| crystal | system | functional | remark | result |
|---|---|---|---|---|
| Mn_Mo in Mo(111) (site depth 0.7 Å) | - | BEEF-vdW on rescaled rev-vdW-DF2 geometries | the same calculation in rev-vdW-DF2 missed its lab check on pure metals | substitution energy E_sub (references: gas-phase Mn atom, bulk solid Mo) -3.20 eV; solute segregation energy (zero at the corresponding site 5.2 Å deep, negative where this site is more stable) -0.46 eV |
| substitutional Sb on the Zr site in amorphous ZrB2 | mean across local environments, one per site | PBEsol on r²SCAN geometries | not checked against measurements; a learned potential made the glass | substitution energy with bulk Sb and bulk Zr as reference states 3.87 eV |
| substitutional Zr on the Nb site in amorphous Ni60Nb40 | mean across local environments, one per site | r²SCAN | not checked against measurements; a learned potential made the glass; only 2 sites gave a value | substitution energy with bulk Zr and bulk Nb as reference states -0.38 eV |
| substitutional Pt at the Ti site 0.6 Å below the Si/Ti-terminated C54-TiSi2(131) surface | unit cell with a < b < c | RPBE on rescaled rev-vdW-DF2 geometries | the same calculation in rev-vdW-DF2 missed its lab check on pure metals | formation energy of substitutional Pt on the Ti site (referenced to the elemental solids) 0.04 eV; solute segregation energy (zero at the corresponding site 4.6 Å deep, negative where this site is more stable) -0.76 eV |
| Zn_Ru in Ru(10-11) (site depth 0.3 Å) | - | r²SCAN+rVV10 on rescaled rev-vdW-DF2 geometries | the same calculation in rev-vdW-DF2 missed its lab check on pure metals | formation energy of substitutional Zn on the Ru site (referenced to the elemental solids) -0.76 eV; solute segregation energy (zero at the corresponding site 4.4 Å deep, negative where this site is more stable) -1.18 eV |
| Hf on Ta's site in amorphous Ni50Ta50 | mean over sites | r²SCAN | not checked against measurements; a learned potential made the glass; only 2 sites gave a value | substitution energy with bulk Hf and bulk Ta as reference states 0.04 eV |
| substitutional Ta on the W site in amorphous W64B20N16 | mean across local environments, one per site | PBEsol on r²SCAN geometries | not checked against measurements; a learned potential made the glass | substitution energy with bulk Ta and bulk W as reference states -0.51 eV |
| substitutional Be on the Ni site in amorphous Ni55W45 | mean across local environments, one per site | PBEsol on r²SCAN geometries | not checked against measurements; a learned potential made the glass | substitution energy with bulk Be and bulk Ni as reference states -0.22 eV |
| Sc in place of one Ta atom 4.0 Å below the Al-terminated Al3Ta(110) surface | - | BEEF-vdW on rescaled rev-vdW-DF2 geometries | the same calculation in rev-vdW-DF2 missed its lab check on pure metals | formation energy of substitutional Sc on the Ta site (referenced to the elemental solids) -0.05 eV |
| substitutional Si on the Ta site in amorphous Ta39Al14N47 | mean across local environments, one per site | RPBE on r²SCAN geometries | not checked against measurements; a learned potential made the glass | substitution energy with bulk Si and bulk Ta as reference states 1.82 eV |
| Sb in place of one Si atom 0.7 Å below the Si/Ti-terminated TiSi(210) surface | axes b < c < a | r²SCAN+rVV10 on rescaled rev-vdW-DF2 geometries | the same calculation in rev-vdW-DF2 missed its lab check on pure metals | substitutional impurity formation energy (μ_Sb set by gaseous SbH3 minus 3/2 H2, μ_Si by bulk solid Si) -0.79 eV; solute segregation energy (zero at the corresponding site 5.0 Å deep, negative where this site is more stable) -1.33 eV |
| substitutional H on one Al site 5.8 Å below the Al-terminated RuAl(100) surface | side-of-vacancy site for H, vacancy formation energy included | rev-vdW-DF2 | this method missed its lab check on pure metals | substitutional formation energy of H on the Al site relative to ½ H2(g) and bulk Al 3.97 eV |
| substitutional Sc on one Si site 0.4 Å below the Si-terminated NbSi2(10-12) surface | - | r²SCAN+rVV10 on rescaled rev-vdW-DF2 geometries | the same calculation in rev-vdW-DF2 missed its lab check on pure metals | formation energy of substitutional Sc on the Si site (referenced to the elemental solids) 0.12 eV; solute segregation energy (zero at the corresponding site 4.1 Å deep, negative where this site is more stable) -1.19 eV |
| Al(111) with one top-layer Al atom replaced by Zr | - | r²SCAN+rVV10 on rescaled rev-vdW-DF2 geometries | the same calculation in rev-vdW-DF2 missed its lab check on pure metals | formation energy of substitutional Zr on the Al site (referenced to the elemental solids) -0.94 eV; solute segregation energy (zero at the corresponding site 4.7 Å deep, negative where this site is more stable) 0.41 eV |
| substitutional Re on the Nb site in amorphous Ni60Nb40 | mean across local environments, one per site | r²SCAN | not checked against measurements; a learned potential made the glass; only 2 sites gave a value | substitution energy with bulk Re and bulk Nb as reference states 0.37 eV |
| W(100) with one top-layer W atom replaced by Rh | - | RPBE on rescaled rev-vdW-DF2 geometries | the same calculation in rev-vdW-DF2 missed its lab check on pure metals; a whole plane shifted sideways, so it may depend on the slab's size | formation energy of substitutional Rh on the W site (referenced to the elemental solids) -1.24 eV; solute segregation energy (zero at the corresponding site 4.6 Å deep, negative where this site is more stable) -1.94 eV |